Calculated properties

crystal	case	method	net spin moment of the cell [μB]	largest spin moment on one atom [μB]
pyrochlore In2Ge2O7	Pt incorporated on the In sublattice (Pt_In), 1 in 8	PBEsol	1	0.496